First-principles data

Calculations on Fe₄GeSi₃ [R3] (+3% isotropic strain within the (0001) plane) with PBEsol yield a mean atomic volume of 11.5 Å3/atom.